When Ti2Te3 (#12) is calculated with DFT-r2SCAN, the states at the Fermi level is 0.48 per eV per atom.

When Pt5PdSc4 (#12) is calculated with DFT-r2SCAN, the absorption of a small sphere in water (400 to 700 nm) is 15 μm²/μm³ and the absorption of a small sphere in water (700 to 1350 nm) is 6.0 μm²/μm³.

When Pd3NiZrHf2As4 (#6) is calculated with DFT-r2SCAN, the field gradient Vzz (Zr) is -4.98 ×10²¹ V/m², the field gradient's asymmetry (Zr) is 0.99, the quadrupole coupling size (Zr) is 21.2 MHz, the highest NQR line (Zr) is 5.62 MHz, the field gradient Vzz (Ni) is 1.04 ×10²¹ V/m² and the field gradient's asymmetry (Ni) is 0.38.

We ran DFT-r2SCAN on Ag2YF6 (#12) and found that its electron mass (at 2° from the normal to the bc plane) is 7.3 m_e.

We ran DFT-r2SCAN on SnIn5Zr6 (#71) and found that its resistivity times mean free path along worst axis is 22.8 ×10⁻¹⁶ Ω m².

When PtBaSbO6 (#149) is calculated with DFT-r2SCAN, the quadrupole coupling size (Sb) is 120 MHz, the highest NQR line (Sb) is 35.5 MHz, the field gradient Vzz (O) is -11.3 ×10²¹ V/m², the field gradient's asymmetry (O) is 0.88, the quadrupole coupling size (O) is 6.99 MHz and the highest NQR line (O) is 1.89 MHz.

We ran r²SCAN+rVV10 on ReCs2O2Cl4 (#139) and found that its nearest neighbours (Re–O) is 1.77 Å, its nearest neighbours (Re–Cl) is 2.39 Å and its nearest neighbours (Cs–O) is 3.53 Å.

When PdCo2S4 (#227) is calculated with DFT-r2SCAN, the bulk modulus is 129 GPa.